PBEsol on r2SCAN geometries gives substitutional silver on an nickel site in a-Ni60Nb40 (mean over sites) (remark: not checked against measurements; a learned potential made the glass; only 1 site gave a value; sites were chosen for an easy hop of the host's atom) a binding energy to a neighbouring Ni vacancy (positive if they attract) of 0.24 eV and a barrier to hop into a neighbouring Ni vacancy of 0.11 eV.